DFT results

Calculations on CsSrPS4 in P2_1/m, monoclinic with r2SCAN+rVV10 yield an energy of formation of -1.4 eV/atom. With r2SCAN+rVV10, we obtain for C11H15ClN4O2 in P-1, triclinic an energy of formation of -0.1 eV/atom. Calculations on Ca3Ga2Cl8 in C2/m with r2SCAN+rVV10 yield an energy of formation of -2.1 eV/atom. With r2SCAN+rVV10, we obtain for Ba6PdAs2N in P2_1/c, monoclinic an energy of formation of -0.9 eV/atom. Calculations on Ir2ZnAl8 in C2/m, monoclinic with r²SCAN yield an energy of formation of -0.5 eV/atom. With r2SCAN+U, we obtain for Ca2LaMoO6 in P-1, triclinic an energy of formation of -3.0 eV/atom. With r²SCAN, we obtain for Zr3Ni2PdZn3 in P-62m, hexagonal an energy of formation of -0.5 eV/atom. With r2SCAN+rVV10, we obtain for Rb2AcBiSe4 in P2/m an energy of formation of -1.5 eV/atom. With r²SCAN, we obtain for BaCu4Se3 in Cmcm, orthorhombic an energy of formation of -0.7 eV/atom. With r²SCAN, we obtain for LaRuSn3 in I4mm, tetragonal an energy of formation of -0.5 eV/atom. Calculations on Y4AlSi3 in Pmm2, orthorhombic with r²SCAN yield an energy of formation of -0.8 eV/atom. With r²SCAN, we obtain for Y3Rh8Bi in R3m, rhombohedral an energy of formation of -0.6 eV/atom. With r2SCAN+rVV10, we obtain for Rb3Np2ZrS6 in C2/m, monoclinic an energy of formation of -1.8 eV/atom. Calculations on ZrTiFe4 in P-3m1, trigonal with r²SCAN yield an energy of formation of -0.2 eV/atom. With r2SCAN+rVV10, we obtain for C2H4Cl2 in Pnma, orthorhombic an energy of formation of -0.3 eV/atom. With r²SCAN, we obtain for Ni2ZnAl in P4/mmm, tetragonal an energy of formation of -0.5 eV/atom. Calculations on Sr3SiP4 in Pnma with r²SCAN yield an energy of formation of -1.0 eV/atom. With r²SCAN, we obtain for CaMgAgGe2 in I-4m2, tetragonal an energy of formation of -0.4 eV/atom. With r²SCAN, we obtain for YMg2S3 in P-3m1, trigonal an energy of formation of -1.8 eV/atom. With r²SCAN, we obtain for Hf2ZrNi4Bi2Sb2 in I-42m, tetragonal an energy of formation of -0.5 eV/atom. With r²SCAN, we obtain for NbRh5Zn4 in P4/mmm an energy of formation of -0.5 eV/atom. With r²SCAN, we obtain for La2Mg4NiAu in Amm2, orthorhombic an energy of formation of -0.4 eV/atom. Calculations on MnAu4Sn in P4/mmm, tetragonal with r²SCAN yield an energy of formation of -0.1 eV/atom. Calculations on Sr3Al in Pnma, orthorhombic with r²SCAN yield an energy of formation of -0.1 eV/atom.